ordered In0.5Ga0.5Se, free-standing 2D crystal, 180°-twisted bilayer, Se-on-Se stacking / PBEsol+D3(BJ) (remark: doubtful) / ionization energy 5.39 eV
GaSe (gallium selenide), free-standing 2D crystal / PBE+D3(BJ) / lattice constant a 3.770 Å / mean distance to the nearest neighbour 2.463 Å / height between the outermost atoms 4.817 Å